First-principles data

Compound	Symmetry	Theory	Remark	ΔH_mix relative to Tl2GeCl3I3 (R3m) and In2GeCl3I3 (R3m) [meV atom⁻¹]
TlInGeCl3I3	R3m	PBE	doubtful: the cell and its end members may not have kept one structure	-1.002